Calculated properties

formula	symmetry	case	theory	result
orthorhombic SbAs	Pnma, no. 62	-	r²SCAN+rVV10	shear modulus of elasticity 19 GPa; Young modulus 46 GPa
tetragonal ordered In0.8Al0.2P	I-4, no. 82	light: lamp, lifetime: 1, gap: HSE06, bands: semilocal	AMSET (on r²SCAN's bands)	electron mobility in the cell 1645.7 cm2/V·s; hole mobility in the cell 114.8 cm2/V·s
La2(Te2O4)(SO4)2	P-1	-	r²SCAN+rVV10	enthalpy of formation -2.13 eV atom⁻¹
Mg4(CN2)N2	Pnma	-	the RPA on formation and cohesion (on r²SCAN's orbitals)	atomisation energy per atom within the random phase approximation (RPA) 4.26 eV atom⁻¹; formation energy E_f at the RPA level -0.74 eV atom⁻¹